Computed values

compound & system & functional & remark & mean change in the vectors of bonds distant from the dopant sites [Å] \\
\hline
vacuum-separated HfO$_2$ (001) slab containing 6 cation layers and constructed from the monoclinic structure (space group P21/c) & 2×1 cell, bare, doped with 2 N for O and 1 O vacancy per 53 Å² cell, dopants in the middle layers & r2SCAN+rVV10 & not checked against measurements & 0.04 \\